When BiTe (tsumoite, P-3m1) is measured, the density is 8.23 g/cm³.
Q: What does DFT-r2SCAN give for BiTe (bismuth monotelluride) (space group F-43m, cubic)?
A: The density is 6.026 g/cm3, the ⟨d_NN⟩ is 3.111 Å, the unit cell dimension a is 7.186 Å and the minimum nearest-neighbour distance for Bi is 3.111 Å.

Q: What does DFT-PBEsol give for AgCoCu2 (space group P2/m, monoclinic)?
A: The density is 9.697 g/cm3, the ⟨d_NN⟩ is 2.574 Å, the unit cell dimension a is 4.540 Å, the cell length b is 2.574 Å, the length of lattice vector c is 4.582 Å and the conventional unit-cell parameter β is 109.9 degrees.

In experiments on CaZn (CrB type, Cmcm), the density is 3.23 g/cm³ (X-ray density, X-ray diffraction).
Q: What does DFT-r2SCAN give for CaZn (space group P4/mmm, tetragonal)?
A: The density is 3.584 g/cm3, the ⟨d_NN⟩ is 3.166 Å, the unit cell dimension a is 3.643 Å, the length of lattice vector c is 3.682 Å and the minimum nearest-neighbour distance for Zn is 3.166 Å.

Q: What does rVV10 give for C9H7P3 (space group P-1, triclinic)?
A: The density is 1.404 g/cm3, the ⟨d_NN⟩ is 1.244 Å, the unit cell dimension a is 3.999 Å, the cell length b is 9.309 Å, the length of lattice vector c is 13.50 Å and the avg. 1NN shell distance (P site) is 1.717 Å.

Measurements on HgSe (F-43m) find a density of 8.11 g/cm³ (zinc blende) and a = 6.08 Å (zincblende).
Task: estimate the DFT-PBEsol result for zinc-blende mercury selenide.
Answer: density 7.999 g/cm3, ⟨d_NN⟩ 2.661 Å, unit cell dimension a 6.146 Å and ⟨d_NN⟩ (Hg site, 4-fold coordination) 2.661 Å

Q: What does DFT-r2SCAN give for GaNb15 (space group Pm-3m, cubic)?
A: The density is 8.524 g/cm3, the ⟨d_NN⟩ is 2.840 Å, the unit cell dimension a is 6.581 Å and the ⟨d_NN⟩ (Ga site, 14-fold coordination) is 3.050 Å.

In experiments on Cu2ZnSnS4 (tetragonal), the density is 4.55 g/cm³ (calculated from X-ray cell).
Task: estimate the DFT-r2SCAN result for Cu2ZnSnS4 (space group Pm).
Answer: density 4.583 g/cm3 and ⟨d_NN⟩ 2.306 Å

Task: estimate the DFT-r2SCAN result for Nb2FeNi9 (space group P4/mmm).
Answer: density 9.117 g/cm3, ⟨d_NN⟩ 2.522 Å, unit cell dimension a 3.608 Å, length of lattice vector c 10.77 Å and ⟨d_NN⟩ (Nb site, 12-fold coordination) 2.563 Å

Q: What does DFT-PBEsol give for FeHg5Zr6 (space group Immm, orthorhombic)?
A: The density is 11.12 g/cm3, the ⟨d_NN⟩ is 2.804 Å, the unit cell dimension a is 4.830 Å, the cell length b is 7.011 Å, the length of lattice vector c is 14.16 Å and the ⟨d_NN⟩ (Hg site, 14-fold coordination) is 3.186 Å.

Task: estimate the DFT-PBEsol result for FeGa5Zr6 (space group Immm, orthorhombic).
Answer: density 7.423 g/cm3, ⟨d_NN⟩ 2.845 Å, unit cell dimension a 4.236 Å, cell length b 7.785 Å, length of lattice vector c 12.91 Å and avg. 1NN shell distance (Ga site) 3.059 Å

Task: estimate the DFT-PBEsol result for ErKS2 (space group P63/mmc, hexagonal).
Answer: density 4.534 g/cm3, ⟨d_NN⟩ 2.825 Å, unit cell dimension a 3.986 Å, length of lattice vector c 14.40 Å and ⟨d_NN⟩ (K site, 6-fold coordination) 3.157 Å

Task: estimate the r²SCAN+D3(BJ) result for BiCu3O4 (space group P63/mmc, hexagonal).
Answer: density 7.171 g/cm3, ⟨d_NN⟩ 2.009 Å, unit cell dimension a 7.546 Å, length of lattice vector c 4.354 Å and ⟨d_NN⟩ (Bi site, 4-fold coordination) 2.214 Å

In the lab, SnS (Pnma) shows a density of 5.27 g/cm³.
Task: estimate the rVV10 result for SnS (tin monosulfide) (space group P21/m, monoclinic).
Answer: density 4.889 g/cm3, ⟨d_NN⟩ 2.671 Å, unit cell dimension a 4.269 Å, cell length b 4.123 Å, length of lattice vector c 6.061 Å and conventional unit-cell parameter β 106.3 degrees

Task: estimate the DFT-HSE06 result for F2I4Na2Pb (space group I4/mmm, tetragonal).
Answer: density 4.566 g/cm3, ⟨d_NN⟩ 2.791 Å, unit cell dimension a 8.118 Å, length of lattice vector c 8.817 Å and ⟨d_NN⟩ (Na site, 12-fold coordination) 3.766 Å

Measurements on SnSe (Pnma) find a density of 6.18 g/cm³ (theoretical (fully dense) density).
Task: estimate the rev-vdW-DF2 result for SnSe (tin selenide) (space group P63mc, hexagonal).
Answer: density 5.637 g/cm3, ⟨d_NN⟩ 2.761 Å, unit cell dimension a 4.075 Å, length of lattice vector c 16.20 Å and ⟨d_NN⟩ (Sn site, 3-fold coordination) 2.761 Å

Q: What does DFT-r2SCAN give for ZrCoGe2 (space group P4/nmm)?
A: The density is 7.664 g/cm3, the ⟨d_NN⟩ is 2.542 Å, the unit cell dimension a is 3.780 Å, the length of lattice vector c is 8.959 Å and the ⟨d_NN⟩ (Zr site, 12-fold coordination) is 2.894 Å.